Task: estimate the r²SCAN result for B19 MoRh.
Answer: relative width of the superconducting gap distribution on the Fermi surface in r2SCAN, with any spin-orbit coupling correction 97 %, defect-free London length λ$_L$ 36 nm, clean-limit coherence length (r2SCAN, with any SOC correction) 135 nm, electron–phonon coupling constant times mean square phonon energy (r2SCAN, including any spin–orbit correction) 257 meV² and α²F-weighted log-average phonon energy from r2SCAN, including any correction for SOC 18.5 meV

Task: estimate the HSE06+D3 result for Cu$_2$HgSiTe$_4$ (space group I-42m, #121).
Answer: E$_f$ -0.16 eV per atom